Calculated properties

| Compound | System | Functional | Remark | E(σ_max) for electron-impact ionization [eV] |
|---|---|---|---|---|
| gaseous SbCl2(OtBu) | name: (tert-butoxo)dichloroantimony | binary-encounter-Bethe (BEB) theory on G0W0 levels//ωB97X-D3(BJ) | not checked against measurements | 71 |
| gaseous MeOH | name: methanol | binary-encounter-Bethe (BEB) theory on G0W0 levels//ωB97X-D3(BJ) | not checked against measurements | 84 |
| gaseous NMe | name: methylnitrogen | binary-encounter-Bethe (BEB) theory on G0W0 levels//ωB97X-D3(BJ) | not checked against measurements | 80 |
| gaseous SiO | name: silicon monoxide | binary-encounter-Bethe (BEB) theory on G0W0 levels//ωB97X-D3(BJ) | not checked against measurements | 74 |
| gaseous AlEt2 | name: diethylaluminium | binary-encounter-Bethe (BEB) theory on G0W0 levels//ωB97X-D3(BJ) | not checked against measurements | 64 |
| gaseous BMe2(NiPr2) | name: (diisopropylamino)dimethylborane | binary-encounter-Bethe (BEB) theory on Hartree-Fock orbitals with an ωB97M-V threshold | not checked against measurements | 76 |
| gaseous InMeI | name: iodo(methyl)indium | binary-encounter-Bethe (BEB) theory on G0W0 levels//ωB97X-D3(BJ) | not checked against measurements | 60 |
| gaseous AsH2(NHtBu) | name: (tert-butylamino)arsine | binary-encounter-Bethe (BEB) theory on G0W0 levels//ωB97X-D3(BJ) | not checked against measurements | 70 |